{"compound": "BuSH adsorbed on Si(100)-(2×1), with one Cl on each dimer atom", "system": "coverage 0.85 per nm², intact", "method": "r2SCAN+rVV10", "d_min(H_ads···Cl_surf), nonbonded [Å]": 2.87}